Within LDA, InGa2S4 (space group Pm) is found to have a density of states within about 0.4 eV of the Fermi level of 0.172 states/eV per atom.